DFT results

* C49-titanium disilicide: isotropic Eliashberg theory in r2SCAN isotropic Eliashberg T_c 0.0 K
* orthorhombic vanadium monoxide (VO) (space group Pmmn, No. 59): r²SCAN B_0 187 GPa
* monoclinic CaLaCrTiO₆ (space group P2₁, No. 4): r2SCAN+U, with HSE06's ε∞ maximum phonon frequency ω_max at Γ (with NAC) 783 cm^-1, polar coupling factor 1/ε(∞) − 1/ε(0) 0.1829
* monoclinic Ga₂Ge₂O₇ (space group P2₁/c, No. 14): the Bethe-Salpeter equation (on r2SCAN's bands, from G0W0's gap) calculated E_opt (lowest bright exciton, QP gap from G0W0) 5.17 eV
* MgHgTe2 (space group I-42d), temperature: 900, bands: hse06, carriers: electrons, doping: 19: phonons at Γ and the response to a field (r2SCAN) total (electronic + ionic) dielectric constant passed to AMSET 13.2, effective polar optical phonon energy 13 meV
* orthorhombic La₃NiGa₁₀ (space group Immm, No. 71): r2SCAN+rVV10 magnetic moment 0.0 μ_B/atom
* rhombohedral Pt₃Ag₅ (space group R-3m, No. 166): r²SCAN magnetic moment 0.0 μ_B/atom
* tetragonal VRh₄Pt₄ (space group I4/mmm, No. 139): r²SCAN cell volume per atom 14 Å3/atom
* rhombohedral DyLu₂Co₉ (space group R-3m, No. 166): PBEsol (remark: 4f moments left out) largest atomic magnetic moment 1.47 μ_B, magnetization 0.76 T, magnitude of the spin polarisation P at the Fermi energy 65 %, FM stabilisation energy against the most favourable competing order 16 meV per magnetic atom
* orthorhombic MnRuP (space group Pnma, No. 62): r²SCAN formation energy per atom -0.7 eV/atom
* monoclinic La₅Te₇ (space group C2/m, No. 12): r²SCAN spectral width of the transparent region above the lowest plasmon frequency 0.46 eV, width of the energy window where the principal components of Re ε differ in sign 0.29 eV, C* 9, L* 61, a* (CIE 1976 L*a*b*) -1, yellowness (b*) -9
* rhombohedral Sr₃CaGe₈ (space group R32, No. 155): r²SCAN B_0 52 GPa